DFT results

Crystal & Space group & Theory & ΔH_mix relative to Ba2MgBi2 (Ibam) and Ba2ZnBi2 (Ibam) [meV per atom] \\
\hline
Ba4MgZnBi4 & I222 & r2SCAN meta-GGA & 5.124 \\